Q: What does MGGAC give for MgZnO2 (R3m) (at 2.5 GPa)?
A: The calculated bandgap is 2.41 eV.
When Mg0.5Zn0.5O (alloy) is measured, the band gap is 4.5 eV (film).